Calculated properties

r²SCAN predicts that tetragonal ZnTa<sub>2</sub>N<sub>4</sub> [I-42d] has a calculated electronic band gap of 0.90 eV.
HSE06 with spin-orbit coupling predicts that orthorhombic InSn<sub>2</sub>Sb [Pmma] has a HSE06+SOC band gap of 0.00 eV and an E<sub>inv</sub> (HSE06, negative for inverted bands) of -1.17 eV.